Calculated properties

Ca4PtBiO (I4mm) by r2SCAN+rVV10 -> enthalpy of formation -1.55 eV/atom